[hybrid DFT (HSE06)] monoclinic Li3VF6 in C2/c, #15, neutral antisite vanadium on the Li sublattice (site 5 of 5), 60-site supercell, all Δμ = 0 relative to the elemental phases (remark: doubtful: it includes the strain energy of another functional's geometry): formation energy E_f = 1.78 eV
[DFT (r2SCAN)] orthorhombic Li3NbO4 in Pmn21, #31, neutral O self-interstitial, 32-site supercell, all Δμ = 0 relative to the elemental phases: formation energy E_f = 1.19 eV
[DFT (r2SCAN)] W2MoGe2Si4 in I4mm, neutral W-on-Ge antisite (next to 4 Mo, 5 Si and 1 W), 36-atom cell, from the pure elements: formation energy E_f = 2.93 eV
[hybrid DFT (HSE06)] cubic W7Mo in Im-3m, #229, neutral vacancy on the W sublattice (next to 2 Mo and 6 W), supercell of 32 atoms, under molybdenum-rich conditions (remark: doubtful: it includes the strain energy of another functional's geometry): formation energy E_f = 4.17 eV
[hybrid DFT (HSE06)] monoclinic Cd5Zn5S8Se2 in Cm, #8, neutral vacancy on the Se sublattice (site 2 of 2), 40-site supercell, all Δμ = 0 relative to the elemental phases (remark: doubtful: it includes the strain energy of another functional's geometry): formation energy E_f = 3.10 eV
[DFT (r2SCAN)] tetragonal TaNi6Zn in P4/mmm, #123, neutral vacancy on the Ta sublattice, 32-site supercell, all Δμ = 0 relative to the elemental phases: formation energy E_f = 3.77 eV
[PET-OMat-S (machine-learned potential)] Zr6Al2P in P-62m, neutral Zr vacancy (11-fold site), 27-atom cell, from the pure elements: formation energy E_f = 3.03 eV
[hybrid DFT (HSE06)] rhombohedral Na2CaSnBr6 in R3, #146, neutral vacancy on the Na sublattice (site 1 of 2), 30-site supercell, all Δμ = 0 relative to the elemental phases (remark: doubtful: it includes the strain energy of another functional's geometry): formation energy E_f = 3.61 eV